DFT results

Crystal & Space group & Functional & Width of the fully spin-polarized energy window below the VBM [eV] & Energy separation between the spin-up and spin-down conduction band minima [eV] \\
\hline
monoclinic CuMg2Nb2O8 & C2/c & r2SCAN+U & 0.18 & 1.88 \\
NpCl4 & I41/amd & r2SCAN+U & 0.11 & 0.94 \\
C10H8Cl2CuN2 & C2/c & r2SCAN+rVV10 & 0.29 & 0.42 \\
Na2CuSiS4 & I-4 & DFT (r2SCAN) & 0.06 & 3.24 \\